Q: What does r2SCAN+rVV10 give for an unsupported (101) thin film of I41/amd anatase TiO2 with a thickness of 4 metal-atom layers (2×1 surface unit cell, area 39 Å², HF adsorbed on both sides, 2 on each) (remark: not checked against measurements)?
A: The σ_surf along the 7.55 Å cell vector (tension-positive convention) is 0.33 N/m, the surface stress component perpendicular to the 7.55 Å axis (positive in tension) is 0.72 N/m and the magnitude of the shear component of the surface stress along the 7.55 Å axis is 0.00 N/m.